Calculated properties

trigonal Ta2SnS2Se4 (P3m1) by r2SCAN+rVV10 → electronic DOS in a window of about ±0.2 eV centered on the Fermi energy 0.528 states/eV per atom
Cu2MnSiSSe3 (Cm) by DFT-HSE06 → onset of the high-absorption region (α ≥ 10/μm) 3.110 eV, reflectivity at 589 nm 23.03 %, real refractive index (589 nm) 2.846, extinction coefficient at 589 nm 0.005, real refractive index (193 nm) 2.460, extinction coefficient at 193 nm 1.528
Ni2CuAuSe8 (C2/m) by DFT-PBEsol → V/N 18.9 Å³/atom
Pt2Se3 (R-3m) by optB88-vdW (remark: doubtful: it includes the strain energy of another functional's geometry) → heat of formation -0.22 eV atom⁻¹
tetragonal Mn4TaHf3 (P4/mmm) by TM → total magnetic moment per atom 0.23 μB per atom
trigonal CuGe2SSe2 (P3m1) by DFT-r2SCAN (remark: doubtful: it includes the strain energy of another functional's geometry) → heat of formation -0.15 eV atom⁻¹
cubic ZnLi4Hf (F-43m) by DFT-HSE06 → electronic DOS in a window of about ±0.2 eV centered on the Fermi energy 0.239 states/eV per atom
rhombohedral HgK4P2 (R-3m), +1% (11-20) biaxial strain by DFT (LDA) (remark: doubtful) → directionally averaged hole effective mass (harmonic mean) 2.198 m_e